Calculated properties

r2SCAN+U gives Sr₆Fe₂O₉ (Cmmm) an enthalpy of formation of -2.70 eV atom⁻¹.
r2SCAN+rVV10 gives HfTeSe (Cm) a magnetic moment of 0.00 μ_B/atom.
hybrid DFT (HSE06) predicts that CsLiCd₃S₄ (R3m) has a magnetic moment of 0.00 μ_B/atom.
DFT (r2SCAN) gives LaMg₃N₃ (P3̄1m) an enthalpy of formation of -0.89 eV atom⁻¹.
r2SCAN+U gives Mg2Co4GeO8 (I4/mmm) a largest atomic magnetic moment of 2.58 Bohr magnetons, a saturation magnetization of 0.00 T and an energy of the lowest non-ferromagnetic order relative to the ferromagnetic state of -71 meV per magnetic atom.
r2SCAN+U predicts that Ag₂ScCrO₄ (R3̄m) (remark: the magnetic order is undecided) has a largest atomic magnetic moment of 2.52 Bohr magnetons, a saturation magnetization of 0.34 T and an energy of the lowest non-ferromagnetic order relative to the ferromagnetic state of 0.0 meV per magnetic atom.
r2SCAN+rVV10 predicts that RbMn₄AsTe₃ (Amm2) has a largest atomic magnetic moment of 4.04 Bohr magnetons, a saturation magnetization of 0.00 T and an energy of the lowest non-ferromagnetic order relative to the ferromagnetic state of -382 meV per magnetic atom.
r2SCAN+U gives Co8O(PO4)4Cl3 (P1) (remark: the magnetic order is undecided) a magnetic moment of 0.16 μ_B/atom.
DFT (r2SCAN) predicts that W₄CoB₃ (I4/mcm) has a density of 15.58 g cm⁻³, an E_hull (compound itself excluded from the hull) of 48 meV atom⁻¹, an atomization energy per atom of 7.22 eV atom⁻¹ and a DOS at EF of 0.36 per eV per atom.
r2SCAN+rVV10 gives Ta₄NbC₃Sb (P3̄m1) a mean atomic volume of 14.7 Å³ per atom.
r2SCANh predicts that ZnAl₂S₄ (zinc aluminum sulfide) (I4̄) has a magnetic moment of 0.00 μ_B/atom.
HSEsol gives Li₃PSe₄ (lithium tetraselenophosphate) (I4̄3m) a calculated band gap of 1.54 eV.